[MACE-MPA-0 (machine-learned potential)] Mn2Pb in P63/mmc: stiffness matrix element C11 = 56.98 GPa, stiffness matrix element C12 = 110.0 GPa, stiffness matrix element C13 = 30.88 GPa, stiffness matrix element C33 = 144.1 GPa, stiffness matrix element C44 = 22.10 GPa, maximum phonon frequency at Γ (simulation cell) = 176.5 cm⁻¹
[PET-MAD-S 1.6 (machine-learned potential)] LiZn2GaMg in I-4m2 (remark: doubtful: the cell is unstable against strain in DFT): stiffness matrix element C11 = 24.26 GPa, stiffness matrix element C12 = 74.63 GPa, stiffness matrix element C13 = 35.57 GPa, stiffness matrix element C33 = 102.6 GPa, stiffness matrix element C44 = 17.14 GPa